DFT (r2SCAN) gives Co at the Σ7 symmetric tilt grain boundary of bcc W with boundary plane (321) and tilt axis [-111] (one solute per 0.94 nm² of GB, occupying the W site that is most compressed) (remark: this method missed its lab check) a segregation energy from substitutional solution in bulk tungsten (negative when the solute is bound) of -0.99 eV.